Calculated properties

We ran DFT-r2SCAN on near-interfacial V_O defect containing 2 added H atoms, a-HfO₂ on a-SiO₂ (1.5 Å from interface 1 on the amorphous SiO₂ side) (remark: one site in one model; includes a wider rearrangement of the stack; the same calculation in HSE06 missed its lab check) and found that its trap energy ET − EV for the +2/0 transition, with respect to the a-HfO₂ valence band is 2.42 eV.